DFT results

Compound, Case, Theory, Remark, "⟨ICOHP⟩ of F–Al bonds, added F bound to 2 Al [eV]", "⟨ICOBI⟩(F–Al), added F, CN_Al = 2"
F/AlN(10-10) with 4.3 F atoms nm⁻² adsorbed on the originally clean surface, 0.93 nm² cell, r2SCAN+rVV10, "a rebuilt layer, which a real surface needn't reach; from a provisional projection", -5.18, 0.38